DFT results

With transition-state theory on r2SCAN+rVV10, we obtain for HfCl4 adsorbed on a full inhibitor layer of HCOOH (bound by HCOOH → CHO2* + ½ H2; 7.6 per nm²), less one molecule per cell, on bare Ru(0001) (1.57 nm² cell) (remark: not checked against measurements; the inhibitors move aside, over an unknown barrier; with estimated vibrations) a log10 A (s⁻¹), molecular desorption, 250 °C of 17.6 and a log10(k_des/s⁻¹) for molecular desorption at 350 °C of 1.0.